Simulation summary

With DFT-PBEsol, we obtain for a (11-20)-oriented rhombohedral NiFe surface (space group R-3m, No. 166) (4.9 Å film) a density of electronic states g(E) within roughly 0.2 eV on either side of the Fermi level of 1.062 states/eV per atom, a spin polarisation near the Fermi level of -64.12 % and a largest local spin magnetic moment μ_spin of 2.906 Bohr magnetons.